Simulation summary

B4 Fe3(0 1 0) (Immm, No. 71), 4.4 Å film by GAM -> mean density of states in a window of roughly ±0.2 eV centred on EF 0.767 states/eV per atom, spin polarization P close to the Fermi level -68.16 %, largest atomic spin magnetic moment 2.085 μ_B
Al2 Sc3 Zn1(1 1 0) (P4/mmm, No. 123), 7.0 Å film by vdW-DF3-opt2 (remark: doubtful) -> mean density of states in a window of roughly ±0.2 eV centred on EF 0.967 states/eV per atom
Au3 In1 Sb2(1 0 0) (I4/mmm, No. 139), 5.9 Å film by HSE (remark: doubtful) -> mean density of states in a window of roughly ±0.2 eV centred on EF 0.406 states/eV per atom
Al2 Nb2 Ti3(0001) (R-3m, No. 166), 13.3 Å film by DFT-LDA -> mean density of states in a window of roughly ±0.2 eV centred on EF 1.214 states/eV per atom